vacant oxygen site near the boundary between amorphous Al2O3 and the (-201) face of β-phase Ga2O3, interface 2, depth 5.4 Å into a-Al2O3, 3 aluminum neighbors; HISS (remark: one site in one model; not converged with the cell's size; a lower structure may be missing; the same calculation in HSE06 missed its lab check); transition level above valence band of β-Ga2O3 (+2/0) 5.22 eV